| compound | symmetry | case | functional | remark | result |
|---|---|---|---|---|---|
| BaCu2S2 | I4/mmm, No. 139 | +1% uniaxial strain along [100] | RPBE | - | energy relative to the unstrained cell 0.557 meV/atom; uniaxial stress, positive in tension 0.961 GPa |
| InGa4AlSb6 | Cm, No. 8 | -1.5% biaxial strain in the (001) plane | DFT (LDA) | - | energy relative to the unstrained cell 4.093 meV/atom; mean in-plane stress, positive in tension -1.547 GPa |
| Al3NPAs | P3m1, No. 156 | -2.4% biaxial strain in the (0001) plane | CHGNet 0.3.0+D3(BJ) (machine-learned potential) | doubtful: it relaxed to a cell whose proportions differ from the given one's by over 8% | energy relative to the unstrained cell 3.409 meV/atom; mean in-plane stress, positive in tension -1.714 GPa |
| Ti2Sn3S10 | C2/m, No. 12 | +1.5% uniaxial strain along [010] | rev-vdW-DF2 | - | energy relative to the unstrained cell 1.786 meV/atom; uniaxial stress, positive in tension 1.725 GPa |
| VO2(R) | - | +2% uniaxial strain along [100], other dimensions held | PET-OMat-S (machine-learned potential) | - | energy relative to the unstrained cell 3.942 meV/atom; uniaxial stress, positive in tension 6.038 GPa |
| Sc2Ti2O7 | C2/m | +1.5% biaxial strain in the (010) plane, other dimensions held | DFT (r2SCAN) | - | energy relative to the unstrained cell 5.971 meV/atom; mean in-plane stress, positive in tension 5.153 GPa |
| BaTiO3 | Amm2 | +3% uniaxial strain along [010], other dimensions held | DFT (PBEsol) | - | energy relative to the unstrained cell 7.951 meV/atom; uniaxial stress, positive in tension 6.641 GPa |
| TiO2-B | - | +1.5% biaxial strain in the (001) plane | SevenNet-l3i5 (machine-learned potential) | - | energy relative to the unstrained cell 5.234 meV/atom; mean in-plane stress, positive in tension 4.454 GPa |
| SnSi2Ge3 | Cc, No. 9 | +1.5% biaxial strain in the (001) plane, other dimensions held | DFT (PBE) | - | energy relative to the unstrained cell 5.088 meV/atom; mean in-plane stress, positive in tension 2.278 GPa |
| fluorite CaF2 | - | -0.5% biaxial strain in the (001) plane | DFT (PBE) | - | energy relative to the unstrained cell 0.672 meV/atom; mean in-plane stress, positive in tension -0.869 GPa |
| SnMoO5 | P21/m, No. 11 | +1.6% biaxial strain in the (001) plane, other dimensions held | rev-vdW-DF2 | - | energy relative to the unstrained cell 4.987 meV/atom; mean in-plane stress, positive in tension 4.258 GPa |
| KAu3S2 | C2/m, No. 12 | +2.25% uniaxial strain along [001] | PET-MAD-S 1.6 (machine-learned potential) | - | energy relative to the unstrained cell 0.551 meV/atom; uniaxial stress, positive in tension 0.312 GPa |
| CuAu-ordered Ga0.5Al0.5N | - | +3% biaxial strain in the (110) plane, other dimensions held | PBE+D3(BJ) | - | energy relative to the unstrained cell 25.60 meV/atom; mean in-plane stress, positive in tension 11.51 GPa |
| BaSrRu2O6 | Amm2, No. 38 | +2.4% uniaxial strain along [100] | SevenNet-l3i5 (machine-learned potential) | - | energy relative to the unstrained cell 2.851 meV/atom; uniaxial stress, positive in tension 2.843 GPa |
| Co3NiSi8 | R-3m, No. 166 | -3% biaxial strain in the (0001) plane | MACE-MPA-0 (machine-learned potential) | - | energy relative to the unstrained cell 26.80 meV/atom; mean in-plane stress, positive in tension -10.72 GPa |
| Ti4WC5 | R-3m, No. 166 | -1% uniaxial strain along [0001] | GFN1-xTB (tight binding) | - | energy relative to the unstrained cell 0.954 meV/atom; uniaxial stress, positive in tension -3.376 GPa |
| Na3LiZn2S4 | Imm2, No. 44 | +1.6% uniaxial strain along [100] | DFT (PBE) | - | energy relative to the unstrained cell 1.216 meV/atom; uniaxial stress, positive in tension 1.134 GPa |
| hcp Ag | P63/mmc | -3.6% biaxial strain in the (0001) plane, other dimensions held | DFT (PBE) | doubtful | energy relative to the unstrained cell 37.46 meV/atom |
| Al3P2As | P3m1, No. 156 | -0.75% uniaxial strain along [1-100] | GFN1-xTB (tight binding) | - | energy relative to the unstrained cell 0.354 meV/atom; uniaxial stress, positive in tension -0.709 GPa |
| Ti4AlN3 MAX phase | - | +2% biaxial strain in the (0001) plane | GFN1-xTB (tight binding) | - | energy relative to the unstrained cell 9.055 meV/atom; mean in-plane stress, positive in tension 6.707 GPa |
| CdSeO3 | Pnma | +1.6% biaxial strain in the (010) plane | DFT (PBEsol) | - | energy relative to the unstrained cell 2.323 meV/atom; mean in-plane stress, positive in tension 1.847 GPa |
| WSTe | P-6m2, No. 187 | +2.4% uniaxial strain along [11-20] | optB88-vdW | doubtful: it includes the strain energy of another functional's geometry | energy relative to the unstrained cell -6.563 meV/atom |
| rock-salt MgO | - | +1.5% uniaxial strain along [110] | CHGNet 0.3.0 (machine-learned potential) | - | energy relative to the unstrained cell 1.343 meV/atom; uniaxial stress, positive in tension 2.953 GPa |
| Mg2AsCl | R3m, No. 160 | +3% biaxial strain in the (0001) plane, other dimensions held | PET-OMat-S+D3(BJ) (machine-learned potential) | - | energy relative to the unstrained cell 14.72 meV/atom; mean in-plane stress, positive in tension 2.910 GPa |